First-principles data

SnZnHg<sub>2</sub>S<sub>4</sub> (tin zinc mercury sulfide) (P-42m) by DFT-LDA (remark: doubtful: the cell and its end members may not have kept one structure) → energy of mixing ΔE<sub>mix</sub> (reference states: SnHg<sub>3</sub>S<sub>4</sub> and SnZn<sub>3</sub>S<sub>4</sub>, both in space group P-43m) -6.842 meV/atom